Computed values

Ta [Fm-3m] | SevenNet-l3i5 (machine-learned potential) (remark: doubtful: the cell is unstable against strain in DFT) | stiffness matrix element C11 181.1 GPa | stiffness matrix element C12 180.2 GPa | stiffness matrix element C44 -14.87 GPa
Ru7Co [Im-3m] | MACE-MPA-0 (machine-learned potential) | stiffness matrix element C11 57.51 GPa | stiffness matrix element C12 309.9 GPa | stiffness matrix element C44 153.0 GPa
ordered MnSe0.5Te0.5 [P-4m2, tetragonal] | DFT-PBE (remark: not the ground state) | stiffness matrix element C11 66.15 GPa | stiffness matrix element C12 30.43 GPa | stiffness matrix element C13 39.87 GPa | stiffness matrix element C33 55.68 GPa | stiffness matrix element C44 18.21 GPa | Poisson's ratio from the Hill-averaged bulk and shear moduli 0.368
indium [Pm-3m, cubic] | PET-OMat-S (machine-learned potential) | stiffness matrix element C11 73.37 GPa | stiffness matrix element C12 4.42 GPa | stiffness matrix element C44 -8.37 GPa
Pt2LaZn [P4/mmm, tetragonal] | PET-OMAD-S (machine-learned potential) | stiffness matrix element C11 102.8 GPa | stiffness matrix element C12 117.5 GPa | stiffness matrix element C13 107.2 GPa | stiffness matrix element C33 223.2 GPa | stiffness matrix element C44 27.35 GPa
PtCdSi [F-43m, cubic] | SevenNet-l3i5 (machine-learned potential) | stiffness matrix element C11 116.6 GPa | stiffness matrix element C12 84.92 GPa | stiffness matrix element C44 -72.84 GPa
AgHg2N [P4/mmm, tetragonal] | SevenNet-0 (machine-learned potential) | stiffness matrix element C11 1.19 GPa | stiffness matrix element C12 79.02 GPa | stiffness matrix element C13 18.17 GPa | stiffness matrix element C33 72.27 GPa | stiffness matrix element C44 -5.68 GPa
AgCu2Ga [F-43m, cubic] | PET-OMat-S (machine-learned potential) | stiffness matrix element C11 105.4 GPa | stiffness matrix element C12 107.1 GPa | stiffness matrix element C44 54.11 GPa